DFT results

formula & space group & method & result \\
\hline
CaEu$_2$Cu$_2$O$_6$ & C2/c & r2SCAN & rigidity modulus 53.8 GPa; Young's modulus 140 GPa; Poisson's ratio ν 0.30; mass density 6.81 g cm⁻³; bulk modulus of elasticity 113 GPa; elastic anisotropy index Aᵁ 0.73 \\
YZr$_4$O$_9$ & P1 & r2SCAN & elastic tensor component C$_{11}$ 372 GPa; elastic tensor component C$_{12}$ 112 GPa; elastic tensor component C$_{13}$ 122 GPa; elastic tensor component C$_{22}$ 281 GPa; elastic tensor component C$_{23}$ 151 GPa; elastic tensor component C$_{33}$ 327 GPa \\